CuAu-ordered GaAs₀.₅Sb₀.₅, Pm-ordered, unlike-pair fraction 67%
functional: revPBE+D3(BJ)
calculated band gap: 0.0 eV
experiment: GaAs0.5Sb0.5 (alloy, F-43m): band gap 0.81 eV

PbTi₂SiO₈ (P3m1, No. 156), under an applied pressure of 2 GPa
functional: PBEsol0
calculated band gap: 4.2 eV

rhombohedral GaLaO₃ (R3̄c, No. 167), +2.4% equibiaxial strain in (0001), other strain components zero
functional: PW91
calculated band gap: 2.7 eV
experiment: unstrained GaLaO3 (orthorhombic perovskite, Pnma): band gap 4.4 eV

4H-SiC (P63mc), +3% uniaxial strain along [0001], other dimensions held
functional: GW (G₀W₀@PBE)
calculated band gap: 2.8 eV
experiment: unstrained SiC (4H, P63mc): band gap 3.23 eV (indirect)

ordered ZnS₀.₅Se₀.₂₅Te₀.₂₅ (P3m1, No. 156), P3m1-ordered, unlike-pair fraction 10%
functional: DFT (PBEsol)
remark: doubtful: the gap is so narrow that the bands may be crossed or inverted
calculated band gap: 0.1 eV

WTiO₄ (P2₁/c, No. 14), under uniaxial strain of -2% in the [100] direction
functional: DFT (PBEsol)
calculated band gap: 0.0 eV

CuAu-ordered In₀.₅Ga₀.₅Sb, under biaxial strain of -1.5% in the (110) plane
functional: DFT (PBEsol)
calculated band gap: 0.0 eV
experiment: unstrained In0.5Ga0.5Sb (alloy, F-43m): band gap 0.43 eV

IrCoNiAl₃ (P4mm, No. 99)
functional: LDA (VWN)
calculated band gap: 0.0 eV

MgCdZnS₃ (P3m1, No. 156)
functional: GW (G₀W₀@PBE)
calculated band gap: 2.8 eV

zinc-blende ZnS, under uniaxial strain of +1.6% in the [001] direction
functional: PBE0@PBE
calculated band gap: 3.9 eV
experiment: unstrained ZnS (sphalerite, F-43m): band gap 3.6 eV (at Γ)

ferroelectric orthorhombic hafnia
functional: mBJ
calculated band gap: 6.0 eV
experiment: HfO2 (phase not stated): band gap 5.93 eV

CoPdSi₂ (P2₁, No. 4), under biaxial strain of -3% in the (001) plane
functional: DFT (PBE)
calculated band gap: 0.0 eV